Simulation summary

Formula  Symmetry  Theory  Average effective mass of holes [m₀]
Ba2Mn2SbAsF2  Pmma  r2SCAN, averaged at 300 K  0.68